Computed values

When the Si⁰–Si²⁺–O pathway for silicon migration (entry 74, Si–Si distance of 2.41 Å and Si–O–Si angle of 150°) in model A of the interface between (111) silicon and SiO<sub>2</sub> is calculated with PET-MAD (a learned potential), the form. energy w.r.t. the atom in c-Si is 3.09 eV and the migration barrier height ΔE<sub>m</sub> is 0.612 eV.